Simulation summary

We ran r²SCAN on a Ga atom (bonded to 4 O; 2.23 Å from the defect) at an O vacancy (charge +2; the missing O was bonded to 1 In and 2 Ga; nearest metals Ga at 2.1 Å, In at 2.1 Å, Ga at 2.2 Å, Ga at 2.6 Å and Ga at 3.4 Å) in non-crystalline In-Ga oxide of metal composition In:Ga = 1:2 (remark: such values missed their lab check; a learned potential made the glass) and found that its ⁷¹Ga quadrupolar coupling constant C_Q is 26.6 MHz and its asymmetry parameter of the nuclear quadrupole interaction is 0.34. When the reaction SiCl4* → SiCl3* + Cl* on Si/Ti-terminated Ti5Si3(0001) is calculated with RPBE//rev-vdW-DF2 (remark: the program warned about an electronic state; the barrier may be too low, as DFT didn't follow the whole path), the activation energy from the adsorbed reactant is 0.00 eV and the E$_{TS}$ relative to the gas-phase reactant is -0.93 eV. When a surface Hf atom (bonded to 4 O, 2 F and H; 1.1 Å below the adsorbate-free surface's top heavy atom) beside intact adsorbed GeH4 on monoclinic HfO$_{2}$(001) after fluorination, with 7.6 F atoms/nm² in bridge sites (adsorption density 0.95 nm⁻²) is calculated with r2SCAN on r2SCAN+rVV10 geometries (remark: one of several forms of this termination; the surface is metastable, as it has a lower form), the initial-state Bader charge of Hf (no core hole) is 2.63 e and the q$_{Bader}$(Hf) with the core hole (hole charge included) is 2.79 e. When an ordered monolayer of the carboxylic acid C3H6O2 (R-COOH → RCOO* + ½ H2, R = ethyl) on unmodified nickel (111) (surface density 4.81 molecules per nm², 1 in each cell) is calculated with rev-vdW-DF2 (remark: this kind of calculation missed its lab check), the monolayer height, measured from the uncoated surface's highest atom to the molecules' highest atom with H omitted is 4.5 Å. When substitutional Bi on the As site at the As core of the undissociated 60° dislocation in gallium arsenide (GaAs) [F-43m, #216] (Burgers vector 1/2⟨110⟩, line along ⟨110⟩, glide plane (111), core structure: glide set, with a 5/7 ring and a single period, one defect per 16.0 Å of line) is calculated with dielectric-dependent r2SCAN hybrid on r2SCAN geometries (remark: the same calculation in r2SCAN missed its lab check in Si), the defect–dislocation interaction energy at defect charge q = 0, with attraction counted as positive is 0.56 eV. When SiH$_{2}$Cl* → SiHCl* + H* on the Si/Ti-terminated C54-TiSi$_{2}$(131) surface (lattice parameters a < b < c) is calculated with harmonic transition-state theory on r2SCAN+rVV10//rev-vdW-DF2 (remark: the same calculation in rev-vdW-DF2 missed its lab check on barriers), the 200 °C forward rate constant, log10(k/s⁻¹) is 9.8, the 300 °C forward rate constant, log10(k/s⁻¹) is 10.4, the 400 °C forward rate constant, log10(k/s⁻¹) is 10.9 and the base-10 logarithm of the per-site reverse rate constant in s⁻¹ at 300 °C and unit coverages is 7.7. We ran optB86b-vdW on r2SCAN geometries on a Ru$_{Rh}$ center in rhodium silicide (RhSi) [Pnma, #62] (remark: not checked against measurements) and found that its solution energy of Ru relative to bulk Ru and bulk Rh is 0.52 eV. When a Ga vacancy near the interface of SiO2 on the polar faces of Al0.25Ga0.75N (1.2 Å into the Al0.25Ga0.75N from interface 2, the N face, (000-1), of Al0.25Ga0.75N against SiO2, at a site bonded to 4 N) is calculated with HSE06 (remark: one site in one model), the spin-only total magnetic moment of the supercell, charge state +2 is 1 Bohr magnetons, the minimum N–N distance across the vacancy (q = +2) is 1.16 Å and the peak single-atom spin from Hirshfeld population analysis, on N, in the +2 charge state is 0.55 Bohr magnetons. We ran rev-vdW-DF2//r2SCAN+rVV10 on the reaction Al(CH3)2* → AlCH3* + CH3(g) (desorption of a radical) at a surface P atom on otherwise clean GaP(110) (1.25 nm² cell) (remark: not checked against measurements) and found that its calculated desorption energy is 2.64 eV. We ran r2SCAN+rVV10 on the non-polar Pbcn phase of Hf$_{0.75}$Zr$_{0.25}$O$_{2}$ with 6.25% of the cations replaced by Al and 1.56% of the O sites vacant for charge compensation (no applied stress, one SQS realization with cell contents Hf$_{23}$Zr$_{7}$Al$_{2}$O$_{63}$) and found that its ECN(Al) is 5.4, its mean bond distance of Al to its bonded neighbours is 1.903 Å, its ECN(Hf) is 5.8, its mean bond distance of Hf to its bonded neighbours is 2.078 Å, its ECN(Zr) is 5.6 and its mean bond distance of Zr to its bonded neighbours is 2.087 Å. We ran r²SCAN on a Pt$_{Si}$ center in zinc-blende GeSi (ordered alloy, q = +2) (remark: such values missed their lab check; one k-point can split like atoms by about 0.3 eV; the frozen core may make Si's shifts 10 to 20% too large) and found that its ΔE$_{B}$(Si 2p) relative to the perfect crystal (initial state, mean of 9 atoms 3.9 Å from the defect centre) is 0.44 eV and its ΔE$_{B}$(Si 2p) relative to the perfect crystal (initial state, mean of 3 atoms 4.0 Å from the defect centre) is 0.45 eV. We ran optB88-vdW//rev-vdW-DF2 on the reaction Rh(C2H4)2(Cp)* → Rh(cyclo[CCHCHCHCH])(C2H4)2* + H* on Rh(211) precovered with 7.3 CO per nm² (1.78 nm² cell) (remark: the same calculation in rev-vdW-DF2 missed its lab check on clean surfaces' barriers) and found that its E$_{TS}$ relative to the gas-phase reactant is -0.90 eV. We ran RPBE//rev-vdW-DF2 on CH$_{3}$CH$_{2}$O on the methylcyclopentadienyl-modified Ir(111) slab (initial MeCp surface density 1.9 per nm²) (1.61 nm² surface supercell) (remark: the same calculation in rev-vdW-DF2 missed its lab check on clean surfaces) and found that its formation energy referenced to gas-phase CH$_{4}$, H$_{2}$O and H$_{2}$ is 2.73 eV. We ran r2SCAN-D4//ωB97X-D3(BJ) on loss of the hmds ligand from gas-phase InCl$_{2}$(hmds) to give InCl$_{2}$ (hmds: bis(trimethylsilyl)amido) (remark: not checked against measurements) and found that its bond cleavage energy at 0 K is 3.06 eV. When the reaction O-H* + SiH3(NiPr2) → O-SiH3* + HNiPr2 (first ligand exchange) on α-quartz SiO$_{2}$(0001) carrying 9.7 geminal silanols per nm² of surface (surface cell area 1.44 nm²) is calculated with r2SCAN+rVV10 (remark: the saddle covers only part of the step), the Bader charge on the reacting O atom in the transition state is -1.54 e, the Bader charge on the reacting H atom in the transition state is 0.57 e, the Bader charge on the reacting Si atom in the transition state is 2.88 e and the Bader charge on the reacting N atom in the transition state is -1.44 e. We ran r2SCAN with semicore states on an O atom (bonded to 3 Ga at 1.85 to 1.97 Å) in amorphous Ga2O3 (defect-free, quenched sample 6) (remark: such values missed their lab check; a learned potential made the glass; the sign means little, as η is near 1) and found that its C_Q (e²qQ/h) of ¹⁷O is -3.79 MHz. We ran RPBE//rev-vdW-DF2 on the reaction Ta(CH3)3Cl2(g) + (CH3)3CNH2(g) → TaN(s) + 5/4 CH2CCH2(g) + 13/4 CH4(g) + 2 HCl(g) (remark: this method missed its lab check, putting depositions too far uphill) and found that its ΔE$_{rxn}$ (electronic) is 0.50 eV, its Gibbs reaction energy at 200 °C, all gases at 1 bar each is -2.57 eV, its Gibbs reaction energy at 300 °C, all gases at 1 bar each is -3.12 eV and its Gibbs reaction energy at 400 °C, all gases at 1 bar each is -3.66 eV. We ran r2SCAN with HSE06 band edges on Y on Zn's site in MgZnO2 [Pmc21] (an ordered alloy, with the pure elements as reservoirs) (remark: not checked against measurements) and found that its defect formation energy with E$_{F}$ halfway between the VBM and CBM is -4.67 eV and its energetically most favorable charge state, Fermi level halfway between VBM and CBM is 1 e. We ran harmonic transition-state theory on RPBE//rev-vdW-DF2 on the elementary step NH$_{3}$* → NH$_{2}$* + H* on EtCp-covered Mo(110) (2.3 EtCp nm⁻²) (1.75 nm² surface supercell) and found that its base-10 logarithm of the per-site reverse rate constant in s⁻¹ at 300 °C and unit coverages is 2.7. When the reaction (O)2Al(OiPr)* + H2O → (O)2Al(OH)* + iPrOH (co-reactant's ligand exchange; following O-H* + AlMe2(OiPr) → O-AlMe(OiPr)* + CH4 and then O-H* + O-AlMe(OiPr)* → (O)2Al(OiPr)* + CH4; the grafted Al is bonded to two O and one OH of the surface) on hydroxylated α-Al$_{2}$O$_{3}$(0001) with 15.3 bridging OH/nm² (surface cell area 1.37 nm²) is calculated with RPBE//r2SCAN+rVV10 (remark: not checked against measurements), the adsorption energy prior to reaction, negative for binding is -0.27 eV, the energy of reaction between isolated reactants and isolated products is -0.17 eV, the pre-desorption reaction energy, from separated reactants to adsorbed products is 0.51 eV and the energy required to desorb the gaseous product is -0.68 eV. When a Si vacancy with added H near the interface of nitrided SiO2 on 4H-SiC(11-20) (4H-SiC side, 2.2 Å from interface no. 1) is calculated with HSE06 (remark: one site in one model; the defect moves or rebonds away from this site; includes a wider rearrangement of the stack; the passivant doesn't stay bonded at the defect; its depth differs with its charge; not checked against measurements), the energy gain on capture of a free H atom (positive if bound) without change of the charge state +1 is 2.26 eV. We ran r²SCAN on Cd-site-doped CdTe (F-43m) with 9.0×10²⁰ Na atoms per cm³ (6.25% of that sublattice) (periodic neutral dopants, pristine r2SCAN+rVV10 cell) (remark: not checked against measurements) and found that its SOC-induced change in E$_{VBM}$ − E$_{F}$ (undoped host, rigid-band approximation, same hole concentration) is 0.146 eV. We ran DLPNO-CCSD(T)/CBS//B3LYP-D4 plus ωB97M-V/SMD solvation on the oxidation of the Si-Si linkage in Si(SiH$_{3}$)F$_{2}$-SiH$_{3}$ (a molecular model of silicon) in aqueous media with H$_{2}$O$_{2}$ as the oxidant (stepwise oxidative pathway, 1 M etchant, 2 added explicit waters) (remark: this method missed its lab check) and found that its Gibbs energy change ΔG for forming the prereaction complex from the separated reactants at 25 °C is 22.3 kJ mol⁻¹, its G$_{rel}$ of the intermediate (adduct, 25 °C, separated reactants as reference) is 55.1 kJ mol⁻¹, its G(TS2) − G(separated reactants) at 25 °C (TS2: Si–O formation, Si–Si and O–O cleavage, 2 H transfers) is 79.4 kJ mol⁻¹ and its relative Gibbs energy of the post-reaction complex (25 °C, separated reactants as zero) is -536.3 kJ mol⁻¹. When P on In's site next to a vacancy of In in zinc-blende InP [F-43m] (charge 0, spin 1/2, about Cs symmetry, nucleus: In with 4 P at 2.51 to 2.73 Å, 6.27 Å from the atom with the most spin, mean of 2 alike) is calculated with DD-PBE0 on HSE06 geometries (remark: a lower, rearranged state exists; the isotropic part lacks core polarization), the indium-115 isotropic HFC constant is 52.3 MHz and the anisotropic ¹¹⁵In hyperfine interaction constant b (A∥ = a + 2b) is 4.13 MHz.